Computed values

α-cristobalite SiO2(101) with single silanols (one OH per surface Si) at 4.9 per nm², reaction O-H* + Y(MeCp)3 → O-Y(MeCp)2* + MeCpH (first ligand exchange), in-plane supercell area 1.63 nm² by RPBE//r²SCAN+rVV10 (remark: not checked against measurements) → adsorption energy before reaction (negative if bound) 0.25 eV, energy of reaction between isolated reactants and isolated products -0.18 eV, energy of reaction from isolated reactants to isolated products, at the best site identified -0.36 eV, reaction energy ΔE, separated reactants → adsorbed products (before desorption) -0.27 eV, desorption energy E_des (gaseous product) 0.08 eV
Si(110) surface with all other surface sites capped by H, reaction Si2H6(g) → SiH3* + SiH3* (dissociative adsorption) at two top atoms that surface each other across a trough (bare Si and bare Si), in-plane supercell area 1.25 nm² by HSE06-D3(BJ)//r²SCAN+rVV10 (remark: not checked against measurements) → adsorption energy before reaction (negative if bound) -0.44 eV, reaction energy ΔE, separated reactants → product -2.62 eV